## CuZn₃ (space group P6₃/mmc)
PBEsol results
average DOS within approximately ±0.2 eV of the Fermi level: 0.244 states/eV per atom

## Cu₃In₂Mg (space group P-3m1)
rMS-RPBEl results
average DOS within approximately ±0.2 eV of the Fermi level: 0.276 states/eV per atom

## Nb3Au2 (space group I4/mmm), +1.5% uniaxial strain along [100]
PBEsol results
average DOS within approximately ±0.2 eV of the Fermi level: 0.672 states/eV per atom
strain energy: 1.654 meV/atom
uniaxial stress (tension positive): 1.911 GPa

## SrSn5 (space group P6/mmm)
AM05 results
average DOS within approximately ±0.2 eV of the Fermi level: 0.465 states/eV per atom

## NiPt2Pd (space group P4/mmm)
r2SCAN-L results
average DOS within approximately ±0.2 eV of the Fermi level: 0.984 states/eV per atom
⟨v_F⟩: 4.046 10⁵ m/s
spin polarisation near the Fermi level: -32.82 %
maximum spin magnetic moment on a single atom: 0.966 μ_B

## BaCuAgSnGe (space group Imm2)
r2SCAN results
average DOS within approximately ±0.2 eV of the Fermi level: 0.358 states/eV per atom

## InGa3P2Sb2 (space group Pm), -1.5% uniaxial strain along [100]
PBEsol+D3(BJ) results
average DOS within approximately ±0.2 eV of the Fermi level: 0.047 states/eV per atom

## AlCuGaRu (space group F-43m), same cell size and shape as RuPdGaAl
HSE06 results
average DOS within approximately ±0.2 eV of the Fermi level: 0.348 states/eV per atom
⟨v_F⟩: 8.217 10⁵ m/s

## AgCoIrNi (space group Pmm2)
HSE06 results
average DOS within approximately ±0.2 eV of the Fermi level: 0.329 states/eV per atom
spin polarisation near the Fermi level: -17.06 %
maximum spin magnetic moment on a single atom: 2.355 μ_B

## ordered BaGa₀.₅Al₀.₅ (space group R3m), biaxially strained by +1.5% in the (0001) plane
SCAN results
average DOS within approximately ±0.2 eV of the Fermi level: 0.499 states/eV per atom

## Hf₂SSeTe₂ (space group Imm2)
r2SCAN results
average DOS within approximately ±0.2 eV of the Fermi level: 0.141 states/eV per atom

## GaInNSb (space group Pmn2₁)
PBEsol results
average DOS within approximately ±0.2 eV of the Fermi level: 0.269 states/eV per atom
G_VRH: 31.82 GPa
modulus of elasticity (Hill average): 84.07 GPa
VRH Poisson's ratio: 0.321
longitudinal wave speed c_L in a polycrystal: 4.182 km s⁻¹
transverse acoustic velocity v_T in polycrystalline form: 2.147 km s⁻¹

## TiMoCu (space group P4/nmm)
HSE06 results
average DOS within approximately ±0.2 eV of the Fermi level: 0.375 states/eV per atom

## GeInTe₂ (space group R-3m), under uniaxial strain of +0.5% in the [1-100] direction
r2SCAN+SOC results
average DOS within approximately ±0.2 eV of the Fermi level: 0.389 states/eV per atom
⟨v_F⟩: 7.596 10⁵ m/s
strain energy: 0.120 meV/atom
uniaxial stress (tension positive): 0.250 GPa

## Hf₃NTa (space group Pm-3m)
SCAN results
average DOS within approximately ±0.2 eV of the Fermi level: 0.538 states/eV per atom

## CSi₇ (space group R3)
LDA results
remark: doubtful: the cells may differ in a second way, such as a distortion that only some of them made, so their differences needn't come from the stated change
average DOS within approximately ±0.2 eV of the Fermi level: 0.194 states/eV per atom

## Fe2CoGe (space group P4/mmm), +1% biaxial strain in the (100) plane
r2SCAN results
average DOS within approximately ±0.2 eV of the Fermi level: 0.627 states/eV per atom
⟨v_F⟩: 4.299 10⁵ m/s
spin polarisation near the Fermi level: -45.39 %
maximum spin magnetic moment on a single atom: 2.921 μ_B
strain energy: 1.421 meV/atom
mean in-plane normal stress in the tension-positive convention: 1.714 GPa

## PtRh₅ (space group Cmmm)
HSE06 results
average DOS within approximately ±0.2 eV of the Fermi level: 0.893 states/eV per atom

## manganese aluminum (space group Pm-3m), +2% equibiaxial strain in (111), other strain components zero
r2SCAN+SOC results
average DOS within approximately ±0.2 eV of the Fermi level: 0.518 states/eV per atom
maximum spin magnetic moment on a single atom: 3.429 μ_B
max. abs. orbital moment on a single atom: 0.011 μ_B
measured: unstrained MnAl (τ, P4/mmm): ordered moment 1.94 μB (for Mn)

## wolfram (space group Cccm)
HISS results
average DOS within approximately ±0.2 eV of the Fermi level: 0.681 states/eV per atom

## SiSrY (space group I4/mmm), same cell size and shape as SrYGa
HSE06 results
average DOS within approximately ±0.2 eV of the Fermi level: 0.569 states/eV per atom

## HfLu₂N₃ (space group P-3m1), same cell size and shape as Y₂HfN₃
HSE06 results
average DOS within approximately ±0.2 eV of the Fermi level: 0.151 states/eV per atom

## aluminium monotelluride (space group Fm-3m)
HSE06 results
average DOS within approximately ±0.2 eV of the Fermi level: 0.425 states/eV per atom
⟨v_F⟩: 10.05 10⁵ m/s

## GaAlNSb (space group Pmn21)
HSE06 results
average DOS within approximately ±0.2 eV of the Fermi level: 0.245 states/eV per atom